| Compound | Space group | Case | Theory | Remark | Result |
|---|---|---|---|---|---|
| F on O's site in amorphous InGaZnO4 | - | at an O site originally bonded to In at 2.05 Å, In at 2.06 Å, In at 2.12 Å | DD-PBE0 | a learned potential made the glass; not checked against measurements; one site in one model | reaction energy for filling the oxygen vacancy with ½F2 (charge state 0 → +1, Fermi level at the CBM, negative if favorable) -3.68 eV; reaction energy for filling the oxygen vacancy with ½F2 (charge state +2 → +1, Fermi level at the CBM, negative if favorable) -4.31 eV |
| amorphous In-Zn oxide (In:Zn = 1:1) | - | In atom (bonded to 5 O at 2.06 to 2.21 Å) (the higher in coupling of 2 such), defect-free, quenched sample 2 | DFT-r2SCAN | such values missed their lab check, which had only other elements; a learned potential made the glass | ¹¹⁵In quadrupolar coupling constant C_Q 256 MHz; EFG tensor asymmetry 0.48 |
| H-precovered GaN(0001), reaction site excepted | - | reaction CH3* → CH3(g) (desorption of a radical) at a surface Ga atom, H on three top atoms in four, a neighbouring Ga bears H, 1.05 nm² cell | HSE06-D3(BJ)//r2SCAN+rVV10 | not checked against measurements | desorption reaction energy 3.51 eV |
| gas-phase dissociative electron attachment e⁻ + MeN=CH2 → CH2NCH2 + H⁻ | - | parent molecule: N-methylmethanimine | ωB97M-V//ωB97X-D3(BJ) | not checked against measurements | thermochemical onset at 0 K 2.95 eV |
| scandium-doped Hf0.5Zr0.5O2 in the polar Pca2_1 phase, Sc on 6.25% of cation sites with compensating V_O on 1.56% of O sites | - | (111) film at -1% biaxial strain, one quasi-random Hf15Zr15Sc2O63 cell, single domain, axis 1 the long one and 3 along the polarization as counted from fluorite | DFT-PBEsol | not checked against measurements | substrate-clamped piezoelectric constant d33,f in the out-of-plane direction -2.01 pm/V |
| N site occupied by O in a stack of amorphous HfO2 between two TiN(001) contacts with an extra 5.2 O per nm² | - | in the electrode's outer plane at interface 1, at a site bonded to 1 Hf + 5 Ti, 8.6×10¹³ per cm² | LAK | one site in one model; not checked against measurements | defect formation energy, E_F set by the metal electrode, μ from the total energies of the O2 and N2 molecules -2.47 eV |
| SiF3N(CH3)2* → N(CH3)2* + SiF3* on Ni-terminated δ-Ni2Si(100) (b < a < c) | - | - | r2SCAN+rVV10//rev-vdW-DF2 | not checked against measurements | Δ_rE for separately adsorbed species -0.08 eV |
| surface reaction Rh(C2H5)F2_ads → Rh(C2H5)F_ads + F_ads on RhAl(110), Al/Rh termination | - | - | r2SCAN+rVV10//rev-vdW-DF2 | this method puts whole depositions too far uphill | Δ_rE for separately adsorbed species 0.03 eV |
| amorphous InGaZnO_x (In/Ga/Zn molar ratio 1/1/4) | - | Zn atom (bonded to 4 O; 2.06 Å from the defect) at an O vacancy holding one H (charge +1; as H on metal; the missing O was bonded to 4 Zn; nearest metals Zn at 2.1 Å, Zn at 2.3 Å, Zn at 2.4 Å, Zn at 2.6 Å and Zn at 3.3 Å) | HSE06 on r2SCAN geometries | such values missed their lab check; a learned potential made the glass; includes a lasting rearrangement of the glass | zinc-67 quadrupolar coupling C_Q 21.8 MHz |
| carbon | No. 227 | Cl(C), charge -2, spin 1/2, about Cs symmetry, nucleus: C with 4 C at 1.53 to 1.55 Å, 2.35 Å from the atom with the most spin | DD-PBE0 on HSE06 geometries | - | isotropic HFCC for ¹³C 16.4 MHz; dipolar ¹³C hyperfine coupling constant T (A∥ = a_iso + 2T) 1.20 MHz; Voronoi atomic spin population ρ 0.015 electrons |
| AlEt3 adsorbed on hydroxylated anatase TiO2(001), with 4.7 terminal OH per nm² | - | coverage 0.78 per nm², intact | r2SCAN+rVV10 | not checked against measurements; the real surface's reconstruction is left out; counts from the monomer, though the vapour can be largely dimers | binding energy to the surface (negative if bound) -1.48 eV |
| SiO2(101) surface in the α-cristobalite phase with a silanol number of 4.9 OH/nm² (single silanols) | - | etch step (*O)3GeF + HF(g) → (*O)2GeF2 + *OH (HF breaking the Ge-O back bond; Ge in place of the reacting Si atom), 1.63 nm² cell | HSE06-D3(BJ)//r2SCAN+rVV10 with a ωB97M-V cluster correction | r2SCAN+rVV10 missed its lab check on barriers; a lower path may exist | E_a (from the adsorbed state) 1.47 eV; barrier height relative to the separated reactants 0.85 eV; energy barrier for the reverse reaction 1.04 eV |
| (0001) surface of hexagonal close-packed ruthenium with one adsorbed hydrogen atom per surface cell | - | 101 Å² surface cell | r2SCAN + Boltzmann transport | this method missed its lab check | 1 - p (0 for a specular surface) 0.117; excess resistivity × film thickness per surface, thick-film limit 0.84 μΩ cm nm; non-specular (diffuse) scattering cross section per defect 8.3 Å²; defect-induced increase in the resistivity-thickness product, scaled to a defect density of 1 nm⁻² 0.60 μΩ cm nm |
| c-elemental silicon | - | C(Si)-N(Si) associate, charge 0, spin 1/2, about C3v symmetry, nucleus: Si with 4 Si at 2.35 to 2.40 Å, 3.74 Å from the atom with the most spin, mean of 6 alike | DFT-HSE06 | sensitive to the k-mesh; the isotropic part lacks core polarization | Fermi-contact hyperfine coupling a for silicon-29 -8.89 MHz; anisotropic ²⁹Si hyperfine constant b (A∥ = a + 2b) -1.65 MHz |
| amorphous InGaZnO_x (In/Ga/Zn molar ratio 1/3/6) | - | Zn atom (bonded to 3 O; to 4 O without the defect; 1.87 Å from the defect) at an O vacancy (charge 0; the missing O was bonded to 1 In, 1 Ga and 2 Zn; nearest metals Ga at 1.7 Å, Zn at 1.7 Å, Zn at 1.9 Å, In at 2.8 Å and Ga at 3.5 Å) | DFT-r2SCAN | not checked against measurements; a learned potential made the glass; with the core hole its sign may differ | initial-state Zn 1s core-level binding energy shift relative to the Zn average in the defect-free film 0.42 eV; initial-state Zn 1s core-level binding energy shift relative to the same atom in the defect-free structure 0.80 eV |
| Si-substituted GaN (P63mc, Ga-site dopant fraction 1.39%, dopant density 6.1×10²⁰ cm⁻³) | - | periodic array of neutral dopants, at the undoped r2SCAN lattice, no spin-orbit coupling | DFT-r2SCAN | the same calculation in HSE06 missed its lab check | optical effective mass along the c axis (undoped host, rigid bands, same electron concentration) 0.343 m0; basal-plane (⊥ c) electron conductivity mass of the pristine host under equivalent rigid-band n-type doping 0.386 m0 |
| α-aluminium trifluoride | - | C(Al) | DFT-HSE06 | the host's gap may be too narrow; this method missed its lab check | (-2/-1) defect level above the top of the valence band 8.14 eV; (-2/-1) defect level below the bottom of the conduction band 2.39 eV; (-3/-2) defect level above the top of the valence band 9.03 eV; (-3/-2) defect level below the bottom of the conduction band 1.50 eV |
| one Pt atom on substrate-free graphene with a complex of one C vacancy and 3 N substitutionals on its rim sites | - | - | HSE06+rVV10 on r2SCAN+rVV10 geometries | the same calculation in r2SCAN+rVV10 missed its lab check | depth of the deepest binding site below the free-atom energy (positive if bound) 2.98 eV; penetration transition-state energy vs. free atom -0.70 eV; lowest-energy-site energy with respect to an adatom on the pristine monolayer -1.39 eV; energy difference between the penetration transition state and an adatom on the pristine sheet, positive if the transition state is higher 0.90 eV |
| β-Si3N4(0001) with 6.0 × 10¹⁴ cm⁻² OH and 6.0 × 10¹⁴ cm⁻² NH | - | reaction OH* + Hacac → acac* + H2O (Hacac = acetylacetone (enol)), 1.50 nm² cell, gas at 10 Pa | transition-state theory on r2SCAN+rVV10 | not checked against measurements; the slab has a lower form | Arrhenius activation energy for product desorption into the gas phase at 250 °C 0.37 eV; log₁₀ of the Arrhenius prefactor for desorption of the gaseous reaction product, in s⁻¹, at 250 °C 15.8; base-10 logarithm of the product desorption rate constant in s⁻¹ at 250 °C 12.3 |
| gaseous HfBr(NMe2) | - | name: bromo(dimethylamido)hafnium | PBE0-D3(BJ)//ωB97X-D3(BJ) | the spin-orbit correction may lower a closed shell slightly too much | singlet–triplet electronic energy gap (E_T − E_S) 0.37 eV |
| gaseous Cu(hfac)2(AsH3) | - | hfac: hexafluoroacetylacetonato | ωB97M-V//PBE0-D3(BJ) | - | spin multiplicity of the lowest-energy spin state 2 |
| the reaction CH3OH* + O* → CH3O* + OH* on Mo(110) | - | - | RPBE//rev-vdW-DF2 | not checked against measurements | Δ_rE for separately adsorbed species -0.18 eV |
| B impurity at the Sigma 3 (112) symmetric tilt boundary about [1-10] in bcc W | - | one solute atom per 0.74 nm² | DFT-r2SCAN | only its sign was checked against measurements | free-surface minus interface segregation energy per solute atom (Rice-Wang, negative = embrittling), with the most stable site on either fracture surface -1.09 eV; change in ideal work of separation per area, solute in its most stable free-surface site on either side -0.24 J/m^2 |
| 4H-carborundum | - | Cl(C)-H(i) associate, 4H polytype, charge +2, on the C site with 4 Si at 1.89 Å, atom: Si with 1 H at 1.46 Å, 3 C at 1.84 to 1.85 Å, 1 Cl at 2.49 Å and 2 Si at 2.62 to 2.63 Å, 1.5 Å from the defect | DFT-r2SCAN | - | Si Bader charge q (ground state) 2.71 e; defect-induced change in the Bader charge on silicon -0.02 e |
| 4-atom Ni cluster on the bare α-Al2O3(0001) surface | - | unreacted with the surface | r2SCAN+rVV10 | this method missed its lab check; the flat form isn't level | energy of the heaped or upright form less the flat-lying form 0.44 eV |
| gas-phase reaction cyclo[CH2CH2CH2CH2CH2] → cyclo[CH2CH2CH2CH2CH] + H | - | - | r2SCAN+rVV10//PBE0-D3(BJ) | - | molar reaction enthalpy at 298 K 375.0 kJ/mol |
| CoSi2 | Fm-3m | free-standing 0.87 nm diameter [110] nanowire, 18 atoms per repeat, as Co6Si12 | PBEsol on rescaled r2SCAN geometries | not checked against measurements | energy ΔE above the bulk crystalline phase (T = 0 K) 0.828 eV atom⁻¹; energy relative to bulk, normalised to the nominal surface area (T = 0 K) 2.32 J/m^2 |
| wurtzite GaN with Y on 16.7% of the cation sites | - | (0001) film at +3% biaxial strain, one quasi-random Ga40Y8N48 cell, lowest unconstrained path found for polarization reversal in 48 formula units | r2SCAN+rVV10 | not checked against measurements | energy barrier to polarisation reversal, ΔE_b 76.3 meV per formula unit |
| formation of rearranged FeI2(CO)⁺ from FeI2(CO)2 by electron impact in the gas phase (other products: CO + 2e⁻) | - | - | B2GP-PLYP-D3(BJ)//ωB97X-D3(BJ) | not checked against measurements; a ground state's spin is unsure | thermochemical onset at 0 K 9.51 eV |
| m-hafnium(IV) oxide | - | F(O)-F(O) associate, charge 0, on the O site with 3 Hf at 2.04 to 2.14 Å | DFT-r2SCAN | - | Q_O (Bader, single atom at r = 3.0 Å from the defect centre) -1.28 e; Bader charge of one O atom 3.2 Å from the defect center (lower value of the 2 types at that distance) -1.36 e; Bader charge on a single O atom at 3.2 Å from the defect centre, the higher of 2 distinct values there -1.29 e; Q_Hf (Bader, single atom at r = 3.7 Å from the defect centre) 2.18 e; Q_O (Bader, single atom at r = 3.8 Å from the defect centre) -1.29 e; Q_O (Bader, single atom at r = 3.9 Å from the defect centre) -1.28 e |
| gadolinium-doped ZrO2 in the polar Pca2_1 phase, Gd on 6.25% of cation sites with compensating V_O on 1.56% of O sites | - | (001) film at -2% biaxial strain, one quasi-random Zr30Gd2O63 cell, uniform polarization reversal with oxygen crossing the cation planes, through Pbcm | HSE06 on r2SCAN+rVV10 geometries | 4f levels left out | calculated E_g (at the transition state) 4.74 eV |
| gas-phase ion-pair formation e⁻ + BH(NMe2)2 → BH(NMe2)⁺ + NMe2⁻ + e⁻ | - | - | ωB97M-V//ωB97X-D3(BJ) | not checked against measurements | thermochemical onset at 0 K 10.64 eV |